First-principles data

compound	space group	case	functional	remark	defect formation energy [eV]
AgAu5	Amm2	neutral O in an interstitial position, supercell size: 36 atoms, chemical potential limit: Ag-rich	DFT-r2SCAN	-	1.07
InGa3AsSb3	Pmm2	neutral In vacancy, 32-atom cell, from the pure elements	DFT-r2SCAN	-	2.40
Ca2MgZn4Al3	P-4m2	neutral Zn vacancy (site 2 of 3), 30-atom cell, from the pure elements	PET-OMAD-S (machine-learned potential)	-	0.98
InSc2N3	Pmmm	neutral N vacancy (site 1 of 4), 24 atoms per supercell, pure elements as reference	DFT-r2SCAN	-	3.12
Ga5InP4As2	Pm	neutral Ga vacancy (site 3 of 5), 24 atoms per supercell, pure elements as reference	AM05	doubtful: it includes the strain energy of another functional's geometry	2.84
MnNb2Ta2	I4/mmm	neutral Ta vacancy, 25 atoms per supercell, pure elements as reference	optB86b-vdW	doubtful: it includes the strain energy of another functional's geometry	4.10
Ga5MnZr	P4/mmm	neutral Ga vacancy (12-fold site), 28 atoms per supercell, pure elements as reference	BEEF-vdW	doubtful: it includes the strain energy of another functional's geometry	0.61
ordered In0.125Al0.875N	Pm	neutral N vacancy (site 5 of 8), 32 atoms per supercell, pure elements as reference	optB88-vdW	doubtful: it includes the strain energy of another functional's geometry	5.93
Ga6N5P	R3	neutral Ga vacancy (site 3 of 4), 24 atoms per supercell, pure elements as reference	DFT-HSE06	doubtful: it includes the strain energy of another functional's geometry	4.65
Sn5InNi3	P6/mmm	neutral Sn vacancy (next to 6 Ni), 27 atoms per supercell, pure elements as reference	r²SCAN+SOC	doubtful: it includes the strain energy of another functional's geometry	2.12
Al4Pd3Ir	R3	neutral Ir vacancy, 32 atoms per supercell, pure elements as reference	MACE-MPA-0 (machine-learned potential)	-	2.22
Sc3Cd2InO8	Cm	neutral O vacancy (site 8 of 8), 28-atom cell, from the pure elements	DFT-r2SCAN	-	2.95
InGa5N5Sb	P3m1	neutral N vacancy (site 1 of 5), 36-atom cell, from the pure elements	DFT-PBEsol	-	2.35
ordered GaAs0.4Sb0.6	Cm	neutral Ga vacancy (site 3 of 5), 30 atoms per supercell, pure elements as reference	DFT-PBEsol	doubtful	2.31
V2CoNiSi2	R-3m	neutral Ni vacancy, 24-atom cell, from the pure elements	DFT-r2SCAN	-	1.63
rhombohedral perovskite CoLaO3	-	neutral O vacancy, 40 atoms per supercell, pure elements as reference	r²SCAN+rVV10	doubtful: it includes the strain energy of another functional's geometry	3.97
W2TiCr2N5	P3m1	neutral Cr vacancy (site 1 of 2), 40 atoms per supercell, pure elements as reference	MACE-MPA-0 (machine-learned potential)	-	0.47
ZrY5Sb6	C2/m	neutral Y interstitial, 36 atoms per supercell, pure elements as reference	r²SCAN+SOC	doubtful: it includes the strain energy of another functional's geometry	2.99
ordered GeSb2Se0.5Te3.5	Pm	neutral Te vacancy (site 6 of 7), 28 atoms per supercell, pure elements as reference	PET-OMAD-S (machine-learned potential)	doubtful: it includes the strain energy of another functional's geometry	1.69
ZnTl2SiTe4	I-42m	neutral Zn vacancy, 32 atoms per supercell, pure elements as reference	DFT-r2SCAN	-	2.53
In2AgSr	Cmcm	neutral Ag-on-In antisite, 32 atoms per supercell, pure elements as reference	optB88-vdW	doubtful: it includes the strain energy of another functional's geometry	0.28
Cu3Y2Si	Fmmm	neutral Cu vacancy (site 1 of 2), 36 atoms per supercell, pure elements as reference	r²SCAN+SOC	doubtful: it includes the strain energy of another functional's geometry	1.02
V2Zr3Ge3	P6_3/mcm	neutral vanadium vacancy, 32 atoms per supercell, pure elements as reference	DFT-HSE06	doubtful: it includes the strain energy of another functional's geometry	2.69
TiSn2PtSe8	P2/m	neutral Pt-on-Se antisite (next to 2 Sn and 1 Ti), 24-atom cell, from the pure elements	BEEF-vdW	doubtful: it includes the strain energy of another functional's geometry	0.66